Calculated properties

| formula | space group | case | method | frequency of the lowest Γ-point optical mode (negative values denote imaginary frequencies) [cm^-1] |
|---|---|---|---|---|
| ScPtPd2 | P4/mmm | - | PET-OMat-S (machine-learned potential) | 119.5 |
| Mo6B3C | Amm2 | -1.5% (001) biaxial strain, out-of-plane dimension fixed | PBEsol | 141.2 |